DFT results

formula, theory, "d_min(O–Ir), adsorbate O to surface Ir [angstrom]", largest C-H bond length inside the adsorbate [angstrom], length of the C–C bond in the adsorbed state [angstrom], C–O bond distance in the adsorbate [angstrom], O–H bond distance in the adsorbate [angstrom]
CH3CH2OH on Ir(111), rev-vdW-DF2, 2.26, 1.11, 1.51, 1.47, 0.98